Experiment gives unstrained MgH2O2 (brucite, P-3m1) a highest zone-centre phonon of 3698 cm⁻¹ (A2u O-H stretching mode, IR-active). MACE-MPA-0+D3(BJ) (machine-learned potential) gives brucite MgH2O2 (shear strain of +6.75% between the [0001] and [1-100] directions) (remark: without LO-TO splitting) a highest zone-center phonon of 3756 cm⁻¹. PET-OMAD-S (machine-learned potential) predicts that PtH4 (I41md) ((001) biaxial strain, ε_∥ = +2%, ε_⊥ = 0) (remark: without LO-TO splitting) has a highest zone-center phonon of 2257 cm⁻¹.